Simulation summary

* free-standing 2H-WS2 monolayer with an W interstitial inside the layer: dielectric-dependent range-separated hybrid r²SCAN (remark: a further charge may be stable) q at EF = E_VBM + Eg/2 0.00 e, highest stable charge state 1 e, lowest thermodynamically stable charge state -1 e
* gamma-indium(II) selenide, phosphorus interstitial: HSE06 nearest-neighbour P–Se distance, charge state +1 2.32 Å, nearest-neighbour P–In distance, charge state 0 2.46 Å, nearest-neighbour P–In distance, charge state -1 2.44 Å
* gaseous Hf(CF3)Cl3, name: trichloro(trifluoromethyl)hafnium: ωB97M-V//ωB97X-D3(BJ) (remark: not checked against measurements) vertical ionisation energy (VIE) 11.37 eV, adiabatic ionization energy (AIE) including structural rearrangement of the cation 9.82 eV, vertical electron affinity 1.13 eV, adiabatic EA 1.60 eV, vertical electron detachment energy of the anion 2.51 eV
* (01-12) InF3, reaction In* + 3 F* + HCOOH(g) → In vacancy + InF2(HCOO)(g) + HF(g) at a top In atom (originally bonded to 6 F), surface unit cell of 1.17 nm²: RPBE//r²SCAN+rVV10 (remark: r2SCAN+rVV10 missed its lab check on which materials etch) ΔE_overall per atom removed 2.91 eV
* hydrogenated amorphous silicon carbonitride (SiCN:H) with 39% H (modelled as Si36N22C28H54), reaction Si-C + HBr → Si-Br + H-C of one molecule with one Si-C bond, at one 1.89 Å bond picked for a low transition state, with the attacked Si bonded to 1 H, 2 N and 1 C, and the leaving C to 1 H and 3 Si at angles of 99°, 112° and 124° to the bond: PBE0-D3(BJ) on r²SCAN+rVV10 geometries (remark: the glass is a bond-switching model) calculated E_LUMO − E_HOMO at Γ for the starting cell without the molecule 5.49 eV, calculated zone-centre energy gap of the cell before the neighbouring molecule reacts 5.50 eV, calculated Γ-point band gap of the product supercell 5.57 eV
* a-TiO2 (4.1 OH/nm²), reaction O-H* + Ru(EtCp)2 → O-Ru(EtCp)* + EtCpH (Ru(EtCp)2 = bis(ethylcyclopentadienyl)ruthenium) at a full inhibitor layer of butanethiol (bound by BuSH + OH* → C4H9S* + H2O; 2.7 per nm²), less one molecule per cell,, 10 Pa gas pressure, 1.46 nm² cell: transition-state theory on r²SCAN+rVV10 (remark: not checked against measurements; one patch of a glass that a learned potential made; with estimated vibrations) log10 of the site-normalized net reaction rate in s⁻¹ at 150 °C, with competing channels neglected -18.0, log10 of the site-normalized net reaction rate in s⁻¹ at 250 °C, with competing channels neglected -14.9, log10 of the site-normalized net reaction rate in s⁻¹ at 350 °C, with competing channels neglected -12.7
* dissociative attachment of a free electron to an isolated VH molecule to form V⁻ and H: r²SCAN-D4//ωB97X-D3(BJ) (remark: not checked against measurements) reaction threshold energy from thermochemistry at 0 K 2.15 eV
* amorphous indium gallium zinc oxide with an atomic ratio of In:Ga:Zn = 5:1:3, O atom (bonded to 3 In and 1 Zn at 1.93 to 2.22 Å), quenched sample no. 2, free of defects: r2SCAN (remark: such values missed their lab check; a learned potential made the glass) ¹⁷O quadrupolar coupling constant C_Q 1.19 MHz, asymmetry ηQ of the quadrupole coupling tensor 0.81
* beta-Si3N4 in P63/m, Rh on Si's site: r2SCAN nearest-neighbour Rh–N distance, charge state +1 1.82 Å, Rh dopant offset from the lattice site at q = +1 0.25 Å, nearest-neighbour Rh–N distance, charge state 0 1.86 Å, Rh dopant offset from the lattice site at q = 0 0.32 Å, nearest-neighbour Rh–N distance, charge state -1 1.93 Å, Rh dopant offset from the lattice site at q = -1 0.30 Å
* amorphous SiO2, reaction Si-O + HF → Si-F + H-O of one molecule with one Si-O bond, at one 1.63 Å bond picked as typical, with the attacked Si bonded to 4 O, and the leaving O to 2 Si at an angle of 128° to the bond, at the transition state: r²SCAN+rVV10 (remark: a learned potential made the glass) imaginary normal-mode frequency with the remainder of the glass matrix immobilized 355 cm^-1, leaving-group distance d(Si–O_lg) at the attacked Si 1.79 Å, distance of the molecule's fluorine atom from the attacked silicon atom 1.97 Å, distance d(F–H) between the molecule's F and the H being transferred 1.29 Å, distance of the transferred hydrogen atom from the leaving oxygen atom 1.10 Å
* the reaction CH2CH(CH)O* → CHCH(CH)O* + H* on Ir(211): RPBE//rev-vdW-DF2 activation energy from the adsorbed reactant 0.45 eV
* beta-gallium sesquioxide in C2/m, substitutional silicon impurity at the gallium site, tetrahedral Ga position, defect charge +1, defect conc. 1E20/cm³, carrier–phonon scattering omitted, directional avg.: PBEsol (partly with r²SCAN force constants) + T-matrix and Boltzmann transport (remark: the same calculation in r2SCAN missed its lab check on dopants that give free carriers; the defect's scattering is probably a little low) lattice thermal conductivity at 300 K with defect scattering from force-constant changes only 15.5 W/mK
* bare W(110), butanal adsorbed, 1.13 nm² cell: rev-vdW-DF2//r²SCAN+rVV10 (remark: this method missed its lab check on desorption) molecular adsorption energy, E(surface + molecule) − E(surface) − E(molecule) -2.35 eV
* second transition state in the aqueous cleavage of the Si-O bond of Si(CH3)2(OH)-OSi(OH)3 (a cluster model of a low-k organosilicate) by acid hydrolysis with H3O⁺, 3 further explicit waters, etchant at 1 mol/L, associative path; at this point: Si-O breaks: ωB97M-V/SMD//B3LYP-D4 Si-O Wiberg bond order (bond to the leaving group) 0.21, IAO charge on the central Si atom 1.66 e, q_IAO(leaving O) -0.88 e
* ZrSi in Cmcm, Zr vacancy: RPBE + transition-state theory with r²SCAN vibrations (remark: the same calculation in r2SCAN missed its lab check on diffusion in compounds; a lower path may exist) base-10 logarithm of the a-axis defect diffusivity in cm²/s at 300 °C -28.9
* one extra Co atom in organosilicate glass (SiCOH) with a 1:1 methyl:Si ratio, midgap Fermi level: r²SCAN+rVV10 on r²SCAN geometries (remark: not checked against measurements; the glass is a bond-switching model; a higher charge may be more stable) equilibrium charge state 1 e